DFT results

Q: What does PBE+D3(BJ) give for B3 aluminum phosphide?
A: The G_VRH is 46.98 GPa, the E_VRH is 119.8 GPa, the C11 is 130.4 GPa, the C12 is 67.72 GPa, the C44 is 61.63 GPa and the ν (Hill average) is 0.275.

Task: estimate the DFT (PBEsol) result for half-Heusler ZrNiGe in F-43m.
Answer: electron band mass 0.66 mₑ

Task: estimate the RPBE result for triclinic GaBiSb2Se6 in P1 (superlattice period 1 + 1).
Answer: hole effective mass (harmonic mean over directions) 1.030 mₑ

Q: What does r2SCAN meta-GGA give for PdPtAu2 in P-6m2 (1 + 1 superlattice)?
A: The heat of formation is 0.00 eV atom⁻¹.

Task: estimate the DFT (PBE) result for monoclinic AlGaNP in Pm (superlattice period 1 + 1).
Answer: volume 15.7 Å^3/atom

Q: What does HSE06@PBE give for a sheet of MoTe2?
A: The CBM depth below vacuum is 3.31 eV.

Q: What does PBE+D3(BJ) give for a free-standing 2D crystal of CuI (copper(I) iodide) (bilayer, parallel stacking, I over Cu)?
A: The computed energy gap is 1.87 eV.

Task: estimate the MACE-MPA-0 (machine-learned potential) result for tetragonal FeCoPt in I4mm.
Answer: C44 105.9 GPa and maximum zone-centre vibrational frequency of the computational cell 210.0 cm⁻¹